Task: estimate the r2SCAN result for HfO₂ in #60 (P = 6 GPa).
Answer: hole mass (harmonic mean over directions) 2.449 m_e

Task: estimate the PBE result for Ruddlesden–Popper Li₂Nb₂O₇Sr in #139 (+1% uniaxial deformation along [001]).
Answer: hole mass (harmonic mean over directions) 1.742 m_e, energy relative to the unstrained cell 0.174 meV/atom and uniaxial stress, positive in tension 0.767 GPa

Task: estimate the r2SCAN result for ordered Ge₀.₅Si₀.₅O₂ in #82 (-2.4% (110) biaxial strain) (remark: doubtful).
Answer: hole mass (harmonic mean over directions) 3.632 m_e

Q: What does r2SCAN give for LiNa₂S₃ in #38?
A: The hole mass (harmonic mean over directions) is 0.892 m_e.

Task: estimate the r2SCAN result for Sc2PbSnO6 in R3.
Answer: hole mass (harmonic mean over directions) 2.484 m_e

Task: estimate the r2SCAN result for PbHgS2 in P3m1 (on the lattice of PbCdS2).
Answer: hole mass (harmonic mean over directions) 0.693 m_e

Task: estimate the PBEsol result for SnGeSi2O8 in Pm (-0.75% biaxial strain in the (001) plane).
Answer: hole mass (harmonic mean over directions) 1.464 m_e, energy relative to the unstrained cell 1.252 meV/atom and mean in-plane stress, positive in tension -2.844 GPa

Q: What does AM05 give for HfO₈Si₂Sn in #6?
A: The hole mass (harmonic mean over directions) is 1.722 m_e.

Q: What does PBEsol+U give for HfZrSi2O8 in I-4?
A: The hole mass (harmonic mean over directions) is 1.528 m_e.

Task: estimate the PBE+D3(BJ) result for ClCsI₂Sn in #47 (-1.5% uniaxial deformation along [010]).
Answer: hole mass (harmonic mean over directions) 0.335 m_e, energy relative to the unstrained cell 1.689 meV/atom and uniaxial stress, positive in tension -0.923 GPa

Q: What does PBE give for BrCl₂Cs₃ in #71 (-3.6% uniaxial deformation along [100]) (remark: doubtful)?
A: The hole mass (harmonic mean over directions) is 1.964 m_e.

Q: What does PBE give for GaAl4BN6 in Cm?
A: The hole mass (harmonic mean over directions) is 0.785 m_e.

Task: estimate the PBEsol result for defect chalcopyrite ZnGa2Se4 in I-4.
Answer: hole mass (harmonic mean over directions) 0.264 m_e

Q: What does mBJ give for Ge₂O₆Sn in #21 (remark: doubtful)?
A: The hole mass (harmonic mean over directions) is 5.284 m_e.

Task: estimate the r2SCAN result for BaCaHfZrO6 in I-4 (-1% biaxial strain in the (100) plane) (remark: doubtful).
Answer: hole mass (harmonic mean over directions) 1.366 m_e

Task: estimate the PBEsol result for TaO2Cl in P4/mmm (remark: doubtful).
Answer: hole mass (harmonic mean over directions) 1.751 m_e

Q: What does LDA give for ordered Cd₀.₅Zn₀.₅S in #186 ((101̄0) biaxial strain, ε∥ = +2%, ε⊥ = 0)?
A: The hole mass (harmonic mean over directions) is 0.378 m_e, the energy relative to the unstrained cell is 8.883 meV/atom and the mean in-plane stress, positive in tension is 3.177 GPa.

Task: estimate the PBE result for Hf2ZrSiO8 in Amm2 (on the lattice of Hf2ZrTiO8).
Answer: hole mass (harmonic mean over directions) 3.052 m_e

Q: What does PBE give for CaHfO₈Ta₂ in #3 (-1.6% uniaxial deformation along [001]) (remark: doubtful)?
A: The hole mass (harmonic mean over directions) is 2.436 m_e.

Q: What does PBE give for ordered Ge₀.₇₅Si₀.₂₅O₂ in #12?
A: The hole mass (harmonic mean over directions) is 1.285 m_e.

Task: estimate the LDA+SOC result for an atomically thin sheet of BiBr₄Li (biaxial in-plane strain ε = -0.5%) (remark: doubtful).
Answer: hole mass (harmonic mean over directions) 1.267 m_e

Q: What does r2SCAN give for HfO₆Pb₂Ti in #160?
A: The hole mass (harmonic mean over directions) is 0.606 m_e.

Task: estimate the rev-vdW-DF2 result for CO₂ in #180 (remark: doubtful).
Answer: hole mass (harmonic mean over directions) 1.763 m_e

Q: What does LDA give for B1 ClLi (P = 6 GPa)?
A: The hole mass (harmonic mean over directions) is 1.066 m_e.

Task: estimate the r2SCAN+D3(BJ)-ATM result for GaMgNaO₃ in #15.
Answer: hole mass (harmonic mean over directions) 2.307 m_e

Q: What does LDA give for BN in #194 (+0.5% (0001) biaxial strain) (remark: doubtful)?
A: The hole mass (harmonic mean over directions) is 1.105 m_e.

Task: estimate the PBE result for Ge₅HfN₈ in #82 (remark: doubtful).
Answer: hole mass (harmonic mean over directions) 1.003 m_e

Task: estimate the LDA result for ordered Mg₀.₂₅Zn₀.₇₅O in #156 (+1% (0001) biaxial strain).
Answer: hole mass (harmonic mean over directions) 0.605 m_e, energy relative to the unstrained cell 1.510 meV/atom and mean in-plane stress, positive in tension 2.038 GPa

Task: estimate the PBEsol result for Ag₂O₆SbTa in #148 (sheared by +5.4% between the [11̄00] and [0001] axes) (remark: doubtful).
Answer: hole mass (harmonic mean over directions) 1.608 m_e

Task: estimate the r2SCAN result for LaBi2FeO6 in R3 (at 10 GPa) (remark: doubtful).
Answer: hole mass (harmonic mean over directions) 2.026 m_e

Q: What does PBE give for GaInO₃ in #194 (-0.8% (0001) biaxial strain)?
A: The hole mass (harmonic mean over directions) is 1.624 m_e, the energy relative to the unstrained cell is 1.501 meV/atom and the mean in-plane stress, positive in tension is -2.343 GPa.

Task: estimate the PBE result for SSe₂Zn₃ in #36 (-4.5% (100) biaxial strain).
Answer: hole mass (harmonic mean over directions) 0.324 m_e